orthorhombic H₂O₂PRb (space group Pnma), point defect F_O, in equilibrium with the phases into which the crystal would decompose | r2SCAN with HSE06 band edges | formation energy with Fermi level in mid gap 1.41 eV